- BaSrMgAsP [Cmc21]: r2SCAN+rVV10 and r2SCAN electron Fröhlich parameter αe 0.982, polaron binding energy E_pol (electron) 28 meV, polaronic electron mass 0.46 mₑ, hole Fröhlich coupling constant 1.26, h⁺ polaron binding energy 36 meV, hole effective mass including the polaron correction 0.91 mₑ
- tetragonal BaC2 [I4/mmm]: r2SCAN electron Fröhlich parameter αe 2.96, polaron binding energy E_pol (electron) 117 meV, polaronic electron mass 1.0 mₑ, hole Fröhlich coupling constant 7.58, averaged LO-phonon energy ELO 38 meV